Relaxed structures from a DFT study of In on Ga's site at the P core of the 90° Shockley partial in GaP (F-43m)

They can include metastable forms and reference structures, such as a clean host or a free molecule. Learned potentials proposed many of the starting structures, and made any amorphous part.

The defect in the dipole's cell (Ga287InP288, charge +2), relaxed in r2SCAN:
576
Lattice="18.8726 -18.9398 0.0166 21.1277 18.9398 -0.0294 0 0 15.4207" pbc="T T T"
P 15.079 -13.014 0.01
Ga 17.309 -12.22 0.01
P 10.559 -9.865 0.019
P 17.279 -9.855 0.007
Ga 19.509 -9.07 0.005
P 19.545 -6.705 0.005
P 26.16 -6.716 0.002
Ga 28.377 -5.963 0.021
Ga 8.267 -5.891 0.016
Ga 15.099 -5.91 0.002
Ga 21.773 -5.915 0.002
P 34.841 -3.653 -0.006
P 28.44 -3.596 0.016
P 8.181 -3.524 0.015
P 15.218 -3.546 0.001
P 21.892 -3.55 -0.001
Ga 3.662 -2.761 0.01
Ga 17.489 -2.763 0.003
P 3.327 -0.401 0.048
P 17.812 -0.411 0.003
Ga 1.065 0.404 0.002
P 34.114 2.71 0.017
P 20.318 2.759 -0.001
P 13.795 2.89 -0.004
Ga 16.002 3.609 -0.003
Ga 22.557 3.563 0
Ga 36.329 3.564 -0.006
P 16.069 5.948 0.005
P 22.679 5.922 -0.003
P 29.432 5.86 0.028
Ga 18.279 6.722 -0.003
Ga 24.922 6.702 0
Ga 31.679 6.68 -0.003
P 11.67 9.055 -0.009
P 18.297 9.073 0.002
P 24.955 9.07 -0.002
Ga 13.88 9.816 0.026
Ga 20.507 9.866 -0.007
Ga 27.187 9.872 0.016
P 20.468 12.227 -0.011
P 27.164 12.24 -0.003
Ga 16.054 12.941 -0.006
Ga 22.683 13.017 -0.014
P 22.574 15.38 -0.025
Ga 18.131 16.146 -0.022
Ga 7.584 0.419 0.064
Ga 29.42 3.469 0.12
P 13.855 12.16 0.068
Ga 30.664 -2.907 0.232
Ga 13.405 0.593 0.202
P 31.27 -0.621 0.768
Ga 11.122 0.602 1.341
P 33.34 -0.61 1.646
P 11.763 -3.441 1.802
P 10.547 2.843 1.834
P 16.343 -16.172 1.937
Ga 18.555 -15.367 1.938
P 18.434 -13.011 1.934
P 25.043 -12.977 1.916
Ga 13.917 -12.258 1.938
Ga 20.648 -12.219 1.933
P 13.911 -9.871 1.933
P 20.615 -9.861 1.93
P 27.22 -9.855 1.918
Ga 16.156 -9.074 1.937
Ga 22.828 -9.067 1.93
Ga 29.441 -9.136 1.93
P 29.433 -6.804 1.936
P 16.195 -6.7 1.94
P 22.857 -6.71 1.928
P 9.449 -6.643 1.938
Ga 18.443 -5.918 1.934
Ga 25.073 -5.936 1.926
Ga 11.707 -5.835 1.879
P 18.566 -3.552 1.938
P 25.165 -3.575 1.92
P 4.825 -3.533 1.947
Ga 33.758 -2.932 1.936
Ga 20.816 -2.752 1.924
Ga 27.379 -2.824 1.935
Ga 14.107 -2.719 1.908
P 27.703 -0.463 1.863
P 21.134 -0.398 1.904
Ga 16.807 0.412 1.943
Ga 23.402 0.406 1.854
Ga 37.771 0.41 1.89
P 4.077 2.767 1.92
P 17.028 2.766 1.928
P 23.69 2.758 1.908
Ga 32.847 3.429 1.932
Ga 25.975 3.52 1.915
Ga 6.24 3.622 1.891
Ga 19.248 3.561 1.927
Ga 12.714 3.682 1.909
P 32.796 5.832 1.917
P 19.357 5.919 1.926
P 26.053 5.894 1.921
P 12.762 6.002 1.928
Ga 14.981 6.721 1.933
Ga 21.579 6.717 1.925
Ga 8.366 6.751 1.878
P 14.987 9.06 1.948
P 21.612 9.079 1.924
P 28.333 9.061 1.936
Ga 17.191 9.844 1.931
Ga 23.839 9.869 1.923
P 17.154 12.196 1.931
P 23.812 12.236 1.918
Ga 19.351 13 1.918
Ga 26.038 13.04 1.925
P 19.242 15.36 1.906
Ga 21.434 16.166 1.902
P 21.132 18.529 1.898
Ga 9.439 -9.042 1.95
Ga 31.632 -6.063 2.041
Ga 7.056 -2.705 1.977
P 14.586 -0.39 1.98
Ga 4.439 0.415 1.972
Ga 28.31 6.668 1.961
P 6.733 -0.344 2.094
P 30.495 2.647 2.084
P 31.594 -3.728 2.178
Ga 29.858 0.359 2.38
P 11.315 -0.364 3.569
Ga 26.596 0.382 3.743
Ga 34.31 0.382 3.714
Ga 26.117 -9.108 3.849
P 12.813 -6.641 3.837
P 28.328 -3.77 3.85
Ga 24.115 -2.768 3.845
Ga 10.733 -2.671 3.779
P 24.385 -0.41 3.817
P 36.611 -0.417 3.756
Ga 1.082 0.408 3.841
P 34.062 2.732 3.835
P 13.741 2.777 3.821
P 20.338 2.76 3.847
P 7.29 2.888 3.837
Ga 22.585 3.557 3.839
Ga 36.31 3.55 3.823
Ga 9.48 3.679 3.782
P 22.692 5.923 3.846
P 9.467 6.008 3.8
Ga 24.935 6.709 3.847
P 24.975 9.085 3.846
P 20.46 12.216 3.846
P 27.217 12.283 3.844
Ga 22.673 13.008 3.842
P 22.559 15.369 3.832
Ga 18.131 16.167 3.825
P 19.661 -16.174 3.863
Ga 21.858 -15.368 3.864
P 15.073 -13.027 3.86
P 21.748 -13.016 3.861
Ga 17.306 -12.23 3.86
Ga 23.948 -12.221 3.856
P 10.559 -9.874 3.872
P 17.28 -9.865 3.86
P 23.91 -9.873 3.856
Ga 19.509 -9.076 3.858
Ga 12.793 -9.038 3.854
P 26.118 -6.77 3.854
P 19.547 -6.713 3.857
Ga 28.338 -6.09 3.862
Ga 15.079 -5.884 3.865
Ga 21.772 -5.918 3.854
Ga 8.335 -5.796 3.871
P 21.889 -3.557 3.85
P 34.849 -3.625 3.879
P 15.172 -3.509 3.874
P 8.352 -3.377 3.872
Ga 3.638 -2.769 3.863
Ga 17.465 -2.747 3.862
P 3.318 -0.408 3.862
P 17.802 -0.395 3.899
Ga 13.529 0.412 3.902
Ga 20.069 0.406 3.855
P 27.07 2.712 3.868
Ga 15.951 3.558 3.851
P 16.044 5.912 3.86
P 29.425 5.854 3.915
Ga 18.259 6.699 3.853
Ga 31.679 6.668 3.853
Ga 11.674 6.755 3.852
P 11.667 9.085 3.857
P 18.286 9.054 3.855
Ga 13.89 9.802 3.885
Ga 20.496 9.856 3.851
Ga 27.216 9.891 3.856
P 13.875 12.134 3.925
Ga 16.055 12.958 3.865
Ga 29.401 3.464 3.987
Ga 30.446 -2.929 4.102
Ga 7.704 0.589 4.065
P 29.875 -0.621 4.646
Ga 9.981 0.599 5.205
P 27.798 -0.609 5.511
P 33.427 -0.47 5.687
Ga 37.737 0.401 5.697
P 10.522 2.841 5.692
Ga 12.725 3.6 5.75
Ga 8.372 6.745 5.744
P 21.13 18.537 5.729
P 16.317 -16.179 5.78
Ga 18.537 -15.377 5.786
P 18.424 -13.018 5.79
P 25.044 -12.976 5.794
Ga 13.95 -12.22 5.788
Ga 20.641 -12.228 5.789
P 20.608 -9.868 5.788
P 27.222 -9.855 5.777
P 13.927 -9.846 5.779
Ga 16.168 -9.064 5.785
Ga 22.82 -9.076 5.782
Ga 29.437 -9.115 5.803
Ga 9.439 -9.045 5.798
P 29.432 -6.781 5.81
P 16.206 -6.697 5.781
P 22.845 -6.722 5.784
P 9.449 -6.647 5.796
Ga 25.061 -5.962 5.783
Ga 18.45 -5.917 5.783
Ga 11.704 -5.836 5.782
P 4.807 -3.555 5.781
P 18.573 -3.554 5.78
P 25.131 -3.609 5.781
P 11.755 -3.438 5.782
Ga 27.342 -2.917 5.761
Ga 20.821 -2.755 5.778
Ga 33.737 -2.835 5.788
Ga 7.03 -2.724 5.782
Ga 14.077 -2.697 5.824
P 21.133 -0.401 5.781
Ga 4.318 0.419 5.805
Ga 16.686 0.409 5.827
Ga 23.372 0.416 5.761
P 4.074 2.775 5.778
P 17.014 2.758 5.779
P 23.671 2.766 5.775
Ga 25.94 3.547 5.77
Ga 32.928 3.538 5.799
Ga 6.247 3.622 5.79
Ga 19.244 3.551 5.77
P 12.752 5.945 5.767
P 19.354 5.912 5.778
P 26.041 5.913 5.782
P 32.846 5.905 5.778
Ga 14.966 6.702 5.79
Ga 21.578 6.708 5.773
Ga 28.296 6.693 5.816
P 14.981 9.045 5.81
P 21.611 9.071 5.775
P 28.328 9.077 5.79
Ga 17.189 9.83 5.783
Ga 23.838 9.858 5.773
P 17.159 12.18 5.782
P 23.806 12.224 5.767
Ga 19.35 13.005 5.772
Ga 26.031 13.022 5.764
P 19.24 15.368 5.757
Ga 21.434 16.173 5.757
Ga 31.641 -6.051 5.863
P 31.611 -3.713 5.944
P 6.53 -0.394 5.855
P 14.383 -0.339 5.938
P 30.691 2.698 5.91
Ga 31.286 0.402 6.224
P 9.791 -0.386 7.42
Ga 10.411 -2.694 7.627
P 24.533 -0.409 7.628
Ga 26.843 0.385 7.58
Ga 34.543 0.368 7.568
Ga 9.489 3.646 7.635
P 19.651 -16.175 7.717
Ga 21.851 -15.37 7.721
P 15.078 -13.014 7.719
P 21.752 -13.012 7.717
Ga 17.309 -12.22 7.72
Ga 23.946 -12.186 7.711
P 10.56 -9.865 7.729
P 17.279 -9.855 7.717
P 23.924 -9.839 7.711
Ga 12.802 -9.059 7.71
Ga 19.508 -9.07 7.716
Ga 26.138 -9.068 7.704
P 12.839 -6.678 7.691
P 19.544 -6.706 7.715
P 26.16 -6.717 7.711
Ga 28.377 -5.964 7.73
Ga 8.267 -5.891 7.723
Ga 15.099 -5.91 7.712
Ga 21.773 -5.916 7.712
P 28.441 -3.598 7.724
P 34.838 -3.649 7.702
P 8.181 -3.524 7.723
P 15.218 -3.545 7.71
P 21.892 -3.55 7.709
Ga 3.662 -2.761 7.719
Ga 17.489 -2.763 7.712
Ga 24.123 -2.757 7.702
P 17.811 -0.411 7.712
P 36.75 -0.425 7.656
Ga 1.064 0.404 7.713
Ga 20.05 0.405 7.693
P 27.105 2.731 7.673
P 34.104 2.712 7.7
P 7.333 2.786 7.697
P 20.318 2.759 7.7
P 13.795 2.89 7.706
Ga 16.002 3.609 7.707
Ga 22.556 3.563 7.692
Ga 36.323 3.564 7.69
P 16.069 5.948 7.716
P 22.679 5.922 7.704
P 29.431 5.861 7.74
P 9.463 5.979 7.665
Ga 11.675 6.722 7.693
Ga 18.279 6.721 7.707
Ga 24.921 6.702 7.709
Ga 31.678 6.68 7.708
P 11.67 9.055 7.702
P 18.297 9.073 7.713
P 24.955 9.07 7.705
Ga 13.88 9.816 7.738
Ga 20.507 9.866 7.704
Ga 27.187 9.871 7.71
P 20.468 12.227 7.7
P 27.164 12.239 7.698
Ga 16.052 12.944 7.704
Ga 22.683 13.017 7.696
P 22.574 15.38 7.686
Ga 18.129 16.147 7.688
P 3.326 -0.402 7.758
Ga 7.584 0.419 7.773
Ga 29.419 3.468 7.773
P 13.854 12.16 7.78
Ga 30.667 -2.912 7.929
Ga 13.405 0.593 7.913
P 31.27 -0.626 8.443
Ga 11.123 0.602 9.049
P 33.333 -0.605 9.347
P 11.764 -3.438 9.511
P 10.549 2.843 9.545
P 16.333 -16.172 9.641
Ga 18.548 -15.368 9.646
P 18.432 -13.012 9.644
P 25.043 -12.977 9.627
Ga 13.916 -12.257 9.648
Ga 20.647 -12.22 9.643
P 13.912 -9.868 9.644
P 20.614 -9.862 9.641
P 27.22 -9.855 9.628
Ga 16.156 -9.074 9.647
Ga 22.828 -9.068 9.641
Ga 29.441 -9.135 9.64
P 29.433 -6.803 9.646
P 22.857 -6.711 9.639
P 9.45 -6.637 9.646
Ga 18.442 -5.919 9.644
Ga 25.073 -5.938 9.636
Ga 11.708 -5.831 9.588
P 18.564 -3.553 9.648
P 25.164 -3.577 9.631
Ga 33.755 -2.926 9.643
Ga 20.813 -2.754 9.633
Ga 27.381 -2.828 9.644
Ga 14.108 -2.717 9.618
P 27.7 -0.467 9.575
P 21.127 -0.399 9.612
Ga 23.392 0.402 9.561
Ga 37.766 0.411 9.598
P 4.076 2.766 9.631
P 17.03 2.766 9.636
P 23.663 2.756 9.607
Ga 32.865 3.426 9.623
Ga 25.935 3.521 9.606
Ga 6.239 3.621 9.601
Ga 19.251 3.561 9.633
Ga 12.715 3.682 9.619
P 32.798 5.834 9.627
P 19.357 5.918 9.635
P 26.051 5.895 9.63
P 12.763 6.003 9.638
Ga 14.982 6.721 9.644
Ga 21.579 6.716 9.633
Ga 8.366 6.751 9.588
P 21.614 9.078 9.633
P 28.328 9.086 9.635
Ga 17.191 9.845 9.641
Ga 23.84 9.869 9.632
P 17.153 12.197 9.64
P 23.813 12.236 9.627
Ga 19.351 13.001 9.629
Ga 26.04 13.038 9.631
P 19.241 15.361 9.615
Ga 21.433 16.166 9.611
P 21.128 18.529 9.608
Ga 9.441 -9.034 9.658
P 16.195 -6.699 9.651
P 4.825 -3.535 9.655
Ga 7.056 -2.706 9.687
P 14.588 -0.389 9.69
Ga 4.438 0.415 9.682
Ga 16.808 0.412 9.652
P 30.553 2.604 9.677
Ga 28.301 6.703 9.654
P 14.987 9.061 9.66
Ga 31.631 -6.058 9.752
P 6.733 -0.345 9.803
P 31.591 -3.721 9.886
Ga 29.866 0.343 10.062
P 11.315 -0.362 11.279
Ga 34.304 0.382 11.425
P 12.818 -6.63 11.547
Ga 10.734 -2.67 11.489
P 24.358 -0.43 11.527
P 36.607 -0.416 11.466
Ga 26.562 0.345 11.452
P 34.058 2.732 11.546
P 13.744 2.778 11.531
P 7.29 2.888 11.547
Ga 36.307 3.548 11.533
Ga 22.577 3.558 11.549
Ga 9.48 3.679 11.492
P 9.468 6.008 11.511
P 22.559 15.369 11.542
Ga 18.13 16.167 11.534
P 19.656 -16.174 11.572
Ga 21.855 -15.368 11.574
P 15.072 -13.027 11.57
P 21.748 -13.016 11.571
Ga 17.304 -12.231 11.57
Ga 23.948 -12.221 11.566
P 17.279 -9.867 11.57
P 23.91 -9.872 11.567
P 10.572 -9.848 11.582
Ga 19.508 -9.079 11.569
Ga 26.117 -9.107 11.559
Ga 12.803 -9.022 11.564
P 26.118 -6.769 11.565
P 19.544 -6.716 11.568
Ga 28.339 -6.087 11.573
Ga 15.084 -5.879 11.575
Ga 21.769 -5.923 11.565
Ga 8.336 -5.794 11.581
P 28.331 -3.767 11.561
P 21.88 -3.564 11.56
P 34.847 -3.624 11.586
P 15.174 -3.505 11.584
P 8.353 -3.375 11.582
Ga 3.639 -2.771 11.573
Ga 24.104 -2.782 11.555
Ga 17.466 -2.746 11.572
P 3.317 -0.409 11.572
P 17.801 -0.394 11.61
Ga 1.08 0.408 11.55
Ga 13.53 0.413 11.612
Ga 20.067 0.405 11.566
P 26.933 2.669 11.572
P 20.333 2.76 11.558
Ga 15.955 3.557 11.561
P 16.046 5.912 11.57
P 22.691 5.923 11.556
P 29.428 5.989 11.619
Ga 18.26 6.698 11.563
Ga 24.934 6.711 11.556
Ga 31.699 6.703 11.561
Ga 11.674 6.756 11.562
P 11.667 9.086 11.568
P 18.287 9.054 11.565
P 24.975 9.086 11.556
Ga 13.889 9.806 11.596
Ga 20.498 9.855 11.561
Ga 27.214 9.899 11.566
P 13.873 12.14 11.637
P 20.461 12.216 11.556
P 27.217 12.288 11.554
Ga 16.054 12.959 11.574
Ga 22.674 13.007 11.552
In 29.382 3.457 11.728
Ga 30.447 -2.918 11.814
Ga 7.704 0.589 11.774
P 29.88 -0.606 12.356
Ga 9.983 0.6 12.917
P 27.799 -0.605 13.218
P 33.439 -0.478 13.405
Ga 37.735 0.401 13.408
P 10.523 2.842 13.402
P 21.129 18.537 13.439
P 16.312 -16.179 13.494
Ga 18.534 -15.378 13.498
P 18.423 -13.019 13.501
P 25.044 -12.976 13.504
Ga 13.951 -12.219 13.499
Ga 20.64 -12.228 13.5
P 20.608 -9.869 13.499
P 27.223 -9.854 13.488
P 13.929 -9.844 13.489
Ga 16.169 -9.064 13.496
Ga 22.82 -9.076 13.493
Ga 29.438 -9.114 13.514
Ga 9.441 -9.037 13.511
P 29.433 -6.779 13.521
P 16.206 -6.697 13.492
P 22.846 -6.722 13.494
P 9.45 -6.64 13.508
Ga 25.062 -5.962 13.494
Ga 18.45 -5.917 13.494
Ga 11.706 -5.832 13.493
P 4.807 -3.556 13.493
P 18.571 -3.555 13.491
P 25.133 -3.609 13.491
P 11.756 -3.435 13.493
Ga 27.344 -2.914 13.472
Ga 20.818 -2.757 13.49
Ga 33.742 -2.841 13.502
Ga 7.03 -2.725 13.493
Ga 14.078 -2.695 13.535
P 21.128 -0.403 13.493
Ga 4.318 0.419 13.514
Ga 16.687 0.41 13.539
Ga 23.365 0.412 13.475
P 4.073 2.775 13.487
P 17.016 2.758 13.492
P 23.644 2.765 13.497
Ga 25.901 3.547 13.496
Ga 32.96 3.537 13.534
Ga 6.247 3.622 13.5
Ga 12.726 3.6 13.459
Ga 19.247 3.551 13.485
P 12.753 5.945 13.477
P 19.355 5.912 13.489
P 26.041 5.914 13.491
P 32.846 5.905 13.488
Ga 8.372 6.746 13.454
Ga 14.966 6.703 13.499
Ga 21.579 6.707 13.485
Ga 28.288 6.728 13.54
P 14.982 9.046 13.519
P 21.612 9.07 13.486
P 28.322 9.102 13.512
Ga 17.19 9.83 13.492
Ga 23.839 9.858 13.485
P 17.159 12.18 13.491
P 23.807 12.224 13.478
Ga 19.35 13.005 13.481
Ga 26.032 13.021 13.478
P 19.239 15.368 13.466
Ga 21.434 16.173 13.467
Ga 31.639 -6.043 13.575
P 6.532 -0.394 13.566
P 14.384 -0.338 13.649
P 31.609 -3.702 13.66
P 30.763 2.657 13.75
Ga 31.304 0.367 13.968
P 9.791 -0.386 15.132
Ga 10.411 -2.695 15.339
P 24.535 -0.408 15.338
Ga 26.845 0.388 15.288
Ga 34.548 0.366 15.287
Ga 9.489 3.646 15.344
P 19.652 -16.175 15.426
Ga 21.851 -15.37 15.431
P 21.753 -13.011 15.427
Ga 23.946 -12.186 15.422
P 23.924 -9.839 15.422
Ga 12.802 -9.06 15.42
Ga 26.138 -9.068 15.415
P 12.839 -6.679 15.402
Ga 24.124 -2.756 15.412
P 36.755 -0.426 15.37
Ga 20.05 0.405 15.408
P 27.108 2.733 15.38
P 7.333 2.786 15.407
P 9.463 5.979 15.375
Ga 11.675 6.722 15.403
